DFT results

| Crystal | Case | Functional | Remark | IR intensity per cell with the field normal to the surface [km/mol] |
|---|---|---|---|---|
| alpha-cristobalite SiO<sub>2</sub> (101) surface carrying 4.9 × 10¹⁴ single silanols/cm² | band of the bend of OH bonded to Hf and Si (mixed with the Si-O stretch of O bonded to Hf and Si; one mode per cell) at the reacting site before the step O-HfCl(OH)2* + H2O → O-Hf(OH)3* + HCl (earlier: HfCl4 binds at O-H and loses Cl as HCl, then H2O replaces the grafted group's Cl with OH, releasing HCl (twice)), 1.6 nm² supercell | GGA-PBEsol | not checked against measurements | 8.6 |